Computed values

InGaZnO4 in a low-density amorphous state at 4.75 g/cm³, Ga atom (bonded to 4 O; 2.78 Å from the defect) at interstitial H (charge -1; as H on metal; nearest metals In at 1.8 Å, Ga at 2.8 Å, In at 3.1 Å, In at 3.1 Å and Zn at 3.2 Å) by r2SCAN (remark: such values missed their lab check; a learned potential made the glass; usually not the lowest form at this charge) → ⁷¹Ga quadrupolar coupling constant C_Q 6.1 MHz, EFG asymmetry parameter η 0.52